With optB88-vdW, we obtain for Ge1 Hf2 (I4/mcm) (+4.5% uniaxial strain along [100]) (remark: doubtful) a density of states N(E) averaged over approximately E$_{F}$ ± 0.2 eV of 0.372 states/eV per atom.
Calculations on WMo2 (P-1) (-3% biaxial strain in the (010) plane) with DFT (r2SCAN) yield an a-axis length of 2.658 angstrom, a cell parameter along the b axis of 5.359 angstrom, a cell parameter along the c axis of 6.664 angstrom, a crystallographic density D$_{x}$ of 13.66 g/cm3, a mean NN distance of 2.658 angstrom and a distance from molybdenum to the closest atom in its first coordination shell of 2.658 angstrom.
With SevenNet-l3i5 (machine-learned potential), we obtain for Pd2 Pt1 V1 (P4/mmm) an E$_{form}$ of -0.32 eV/atom.
Calculations on Ce1 Cu1 Ge1 (P6$_{3}$/mmc) (-1.6% biaxial strain in the (0001) plane) with DFT (r2SCAN) (remark: without LO-TO splitting) yield an ω$_{max}$(Γ) of 233 cm-1.